Calculations on the gas-phase dissociation SnMe3(SMe)⁻ → SnMe3 + SMe⁻ with ωB97M-V//ωB97X-D3(BJ) (remark: not checked against measurements; the ion is at best metastable) yield a reaction energy for dissociation at 0 K of 1.15 eV. Calculations on interstitial H in amorphous InGaZnO4 (cooled at 270 K/ps) (168-atom sample no. 1) with DD-PBE0 (remark: a learned potential made the glass; the activation energy is too high, to judge by measurements) yield an effective long-range hopping barrier with the deepest site as energy zero, charge +1 of 1.46 eV. Calculations on gaseous InBrI (name: bromoiodoindium) with B2GP-PLYP-D3(BJ)//ωB97X-D3(BJ) (remark: not checked against measurements; probably a little low, as the bonds to iodine come out too short) yield a vertical electron affinity EA_v of 2.65 eV and a vertical electron detachment energy of the anion of 3.54 eV. With DFT (r2SCAN), we obtain for h-BN-like Al0.67Sc0.33N with 6.25% Ti and 2.08% compensating vacancies on the cation sublattice, constrained to be planar (unstressed, disorder represented by a single Al28Sc16Ti3N48 quasirandom cell) (remark: not checked against measurements) a total energy difference with respect to the wurtzite phase of 42.8 meV per formula unit. Calculations on Mo(CO)6 adsorbed on a full inhibitor layer of 1-octanethiol (bound by OctSH + OH* → C8H17S* + H2O; 4.5 per nm²) on amorphous Al2O3 with 7.2 OH per nm² (1.11 nm² cell, gas at 10 Pa) with transition-state theory on HSE06-D3(BJ)//r2SCAN+rVV10 (remark: not checked against measurements; one patch of a glass that a learned potential made; the slab has a lower form; with estimated vibrations) yield a base-10 logarithm of the equilibrium fractional coverage of the intact adsorbate at 250 °C, without reactions of -9.1. Calculations on gaseous SiFCl2 (name: dichlorofluorosilyl radical) with r2SCAN-D4//ωB97X-D3(BJ) yield an IE_ad of 8.28 eV. With RPBE//rev-vdW-DF2, we obtain for CH3CH2I(ads) → CH3CHI(ads) + H(ads) on the Cu(111) surface a TS energy vs. gas-phase reactant of 1.96 eV. Calculations on interstitial H near the a-HfO2/a-In2O3 interface (6.8 Å from interface 2 in a-In2O3, bonded to 1 O for q = +1 and to 2 In for q = -1) with hybrid DFT (HSE06) (remark: one site in one model; its depth differs with its charge) yield a total spin moment in charge state -1 of 0.00 μ_B, a shortest bond distance from the H atom, to a neighbouring In, charge state -1 of 1.787 Å and a q_IAO(H), charge state -1 of -0.17 e.